hexagonal La2O3, Ge-on-La substitution, charge 0, spin 1/2, about C3v symmetry, nucleus: La with 7 O at 2.39 to 2.74 Å, 5.78 Å from the atom with the most spin, mean of 3 alike by HSE06 hybrid DFT (remark: this charge is never the stable one; the isotropic part lacks core polarization) → isotropic ¹³⁹La hyperfine coupling a 7.02 MHz, axial ¹³⁹La hyperfine coupling b (A∥ = a + 2b) 0.44 MHz